According to RPBE ΔSCF on r2SCAN+rVV10 geometries, an O atom (in C6H15O3Si; bonded to C and Si) of reacted Si(OEt)4 (split into C6H15O3Si (on Al and Ru) and C2H5O (on Al and Ru)) on clean RuAl(110) surface (θ = 1.00 nm⁻²) (remark: its lab check passed, but had no case like this; other products may be lower; the hole is probably overscreened in this small cell) has an EB(O 1s) (EF = 0, calibrated to one experimental line) of 532.05 eV.